{"formula": "AuGaSc", "sg": "P6₃mc, No. 186", "xc": "DFT (PBEsol)", "incompressibility [GPa]": 106}
{"formula": "BrO₃Rb", "sg": "R3m, No. 160", "case": "(0001)-plane biaxial strain: +1%", "xc": "BLYP", "remark": "doubtful: it relaxed to a cell whose proportions differ from the given one's by over 8%", "V/N [Å³/atom]": 21}